Simulation summary

[r²SCAN+rVV10] La29As24Te4Se3 (No. 139): mass per unit volume = 6.13 g/cc, decomposition energy (negative if stable) = 51 meV/atom, cohesive energy (E_coh) = 5.41 eV per atom, electronic density of states at the Fermi level N(E_F) = 0.19 per eV per atom
[DFT-HSE06] EuB2O4 (Pbcn): theoretical direct gap E_g^dir = 2.47 eV